DFT results

## first intermediate in the aqueous cleavage of the Nb-N bond of NbO(OH)2-NHNbO(OH)2 (a cluster model of the oxidised surface of a nitride of Nb) by HF, 3 further explicit waters, etchant at 1 mol/L, a path on which the metal first binds the new group; at this point: with the bond whole and a new group other than water on the metal
B3LYP-D4/C-PCM results
d(Nb–N) for the bond to the leaving group: 2.304 Å
length of the new Nb-F bond: 2.558 Å
∠(new ligand–central atom–leaving group): 91 deg